{"formula": "Ba3In2O6", "sg": "I4/mmm", "case": "F substituting for O (next to 1 In), 16.7% F", "xc": "DFT (r2SCAN)", "remark": "doubtful: the moment doesn't fit the electron count, so bands are partly filled on this k-mesh", "M_tot per cell [Bohr magnetons]": 0.665, "largest local magnetic moment (spin contribution) [Bohr magnetons]": 0.124}
{"formula": "matlockite-type BaFCl", "sg": "P4/nmm", "case": "neutral V_F defect, 24-atom cell", "xc": "DFT (r2SCAN)", "M_tot per cell [Bohr magnetons]": 0.999, "largest local magnetic moment (spin contribution) [Bohr magnetons]": 0.031}
{"formula": "anatase TiO2", "sg": "I4_1/amd", "case": "vanadium-for-Ti substitution, under +0.75% of biaxial strain in the (001) plane, 10% V", "xc": "PBE+U", "M_tot per cell [Bohr magnetons]": 1, "largest local magnetic moment (spin contribution) [Bohr magnetons]": 0.925}
{"formula": "Ga3AlO6", "sg": "R3", "case": "neutral V_Ga defect (site 3 of 3), 40-atom cell", "xc": "PBEsol+D3", "M_tot per cell [Bohr magnetons]": 3, "largest local magnetic moment (spin contribution) [Bohr magnetons]": 0.529}
{"formula": "HfZrGe2O8", "sg": "I-4", "case": "neutral Ge vacancy (site 2 of 2), 24-atom cell", "xc": "DFT (PBE)", "M_tot per cell [Bohr magnetons]": 4, "largest local magnetic moment (spin contribution) [Bohr magnetons]": 0.787}
{"formula": "Ba2NaAgCu2O4", "sg": "P-1", "case": "neutral Ag_Ba defect, 30-atom cell", "xc": "DFT (r2SCAN)", "M_tot per cell [Bohr magnetons]": 0.998, "largest local magnetic moment (spin contribution) [Bohr magnetons]": 0.183}
{"formula": "Cs2Cu2TiSe4", "sg": "P4_2/mcm", "case": "Pt_Cu defect, 1 in 8", "xc": "DFT (PBEsol)", "remark": "doubtful: the moment doesn't fit the electron count, so bands are partly filled on this k-mesh", "M_tot per cell [Bohr magnetons]": 0.781, "largest local magnetic moment (spin contribution) [Bohr magnetons]": 0.261}
{"formula": "Li8ZrO6", "sg": "R-3", "case": "N_O defect, 16.7% N", "xc": "DFT (PBEsol)", "M_tot per cell [Bohr magnetons]": 1, "largest local magnetic moment (spin contribution) [Bohr magnetons]": 0.503}
{"formula": "2H-SiC", "case": "neutral V_C defect, 48-atom cell", "xc": "DFT-LDA", "M_tot per cell [Bohr magnetons]": 0.012, "largest local magnetic moment (spin contribution) [Bohr magnetons]": 0.001}
{"formula": "TiSnS3Se", "sg": "P3m1", "case": "neutral Ti vacancy, 24-atom cell", "xc": "PBE+D3(BJ)", "remark": "doubtful: the moment doesn't fit the electron count, so bands are partly filled on this k-mesh", "M_tot per cell [Bohr magnetons]": 0.985, "largest local magnetic moment (spin contribution) [Bohr magnetons]": 0.100}
{"formula": "PbGeC2", "sg": "P3m1", "case": "neutral Ge vacancy (site 2 of 2), 32-atom cell", "xc": "DFT (PBEsol)", "remark": "doubtful: the moment doesn't fit the electron count, so bands are partly filled on this k-mesh", "M_tot per cell [Bohr magnetons]": 0.574, "largest local magnetic moment (spin contribution) [Bohr magnetons]": 0.061}
{"formula": "LiScCoH5", "sg": "P4/nmm", "case": "Ti_Sc defect, 1 in 4", "xc": "DFT-LDA", "remark": "doubtful: the moment doesn't fit the electron count, so bands are partly filled on this k-mesh", "M_tot per cell [Bohr magnetons]": 0.569, "largest local magnetic moment (spin contribution) [Bohr magnetons]": 0.137}
{"formula": "HfZrSi2O8", "sg": "I-4m2", "case": "Fe_Si defect (site 2 of 2), 1 in 6", "xc": "PBEsol+U", "remark": "doubtful", "M_tot per cell [Bohr magnetons]": 4, "largest local magnetic moment (spin contribution) [Bohr magnetons]": 3.627}
{"formula": "CsK3IBr3", "sg": "Pm-3m", "case": "neutral Cs vacancy, 32-atom cell", "xc": "DFT (r2SCAN)", "M_tot per cell [Bohr magnetons]": 0.999, "largest local magnetic moment (spin contribution) [Bohr magnetons]": 0.099}
{"formula": "Al2PAs", "sg": "R3m", "case": "neutral Al vacancy (next to 1 As and 3 P), 28-atom cell", "xc": "DFT (r2SCAN)", "remark": "doubtful: the moment doesn't fit the electron count, so bands are partly filled on this k-mesh", "M_tot per cell [Bohr magnetons]": 2.852, "largest local magnetic moment (spin contribution) [Bohr magnetons]": 0.207}
{"formula": "paramelaconite (Cu4O3)", "case": "neutral V_Cu defect (2-fold site), 28-atom cell", "xc": "DFT (PBEsol)", "remark": "doubtful", "M_tot per cell [Bohr magnetons]": 0.085}
{"formula": "Ga7PAs4Sb2", "sg": "Cm", "case": "neutral As_Ga defect (site 5 of 7), 42-atom cell", "xc": "DFT (PBEsol)", "remark": "doubtful", "M_tot per cell [Bohr magnetons]": 0.338, "largest local magnetic moment (spin contribution) [Bohr magnetons]": 0.031}
{"formula": "K4ZnP2", "sg": "R-3m", "case": "Ga_Zn defect, under +3% of biaxial strain in the (0001) plane (on the ordered crystal's own axes), 1 in 4", "xc": "DFT (PBE)", "remark": "doubtful: the moment doesn't fit the electron count, so bands are partly filled on this k-mesh", "M_tot per cell [Bohr magnetons]": 0.736, "largest local magnetic moment (spin contribution) [Bohr magnetons]": 0.120}
{"formula": "Cd5S3Se2", "sg": "Cm", "case": "neutral Cd vacancy (site 1 of 5), 30-atom cell", "xc": "WC", "remark": "doubtful", "M_tot per cell [Bohr magnetons]": 0.431, "largest local magnetic moment (spin contribution) [Bohr magnetons]": 0.055}
{"formula": "Ge2Sc2Te5", "sg": "P-3m1", "case": "neutral H interstitial, 36-atom cell", "xc": "rVV10", "M_tot per cell [Bohr magnetons]": 1}
{"formula": "Sb2S3", "case": "I substituting for S (6-fold site) in a sheet, under -0.5% of biaxial strain in its plane, 16.7% I", "xc": "DFT-LDA", "remark": "doubtful", "M_tot per cell [Bohr magnetons]": 0.185, "largest local magnetic moment (spin contribution) [Bohr magnetons]": 0.030}
{"formula": "Mo4SSe7", "sg": "P3m1", "case": "Al_Mo defect (site 2 of 4), 1 in 12", "xc": "r2SCAN+D3(BJ)", "remark": "doubtful: the moment doesn't fit the electron count, so bands are partly filled on this k-mesh", "M_tot per cell [Bohr magnetons]": 1.934, "largest local magnetic moment (spin contribution) [Bohr magnetons]": 0.697}
{"formula": "Si3GeO8", "sg": "Cmmm", "case": "neutral V_Si defect (site 1 of 2), 24-atom cell", "xc": "DFT (r2SCAN)", "M_tot per cell [Bohr magnetons]": 3.969, "largest local magnetic moment (spin contribution) [Bohr magnetons]": 0.494}
{"formula": "In4Te2SeS", "sg": "P3m1", "case": "Br_Se defect, 1 in 4", "xc": "PBE0", "remark": "doubtful", "M_tot per cell [Bohr magnetons]": 0.000, "largest local magnetic moment (spin contribution) [Bohr magnetons]": 0.000}